ScCu2GaO4 (P-3m1); PET-OMat-S (machine-learned potential); lowest zone-center optical phonon frequency (negative if imaginary): 45.83 1/cm; mean κ_lat (T = 300 K): 11.71 W/(m K); basal-plane (⊥ c) lattice thermal conductivity at T = 300 K: 9.567 W/(m K); lattice thermal conductivity κL along c at 300 K: 16.01 W/(m K); κl,avg (300 K, no isotope scattering): 11.88 W/(m K)
SrPdAuSi2 (I-4m2), -2.4% [110] uniaxial strain; HSE06 hybrid DFT; lowest zone-center optical phonon frequency (negative if imaginary): 60.22 1/cm